First-principles data

According to hybrid DFT (HSE06), trigonal TiSnPtSe6 [P312] has a calculated energy gap of 0.86 eV. According to DFT (r2SCAN), trigonal Y3Sb2Te [P-3m1] has a calculated energy gap of 0.00 eV. According to DFT-PBEsol, the (100) facet of orthorhombic ScCuB [Cmcm] (3.4-Å-thick slab) has a calculated energy gap of 0.00 eV. At the hybrid DFT (HSE06) level, the (11-20) facet of trigonal MgPb2SSe2 [P3m1] (10.2-Å-thick slab) shows a calculated energy gap of 1.93 eV.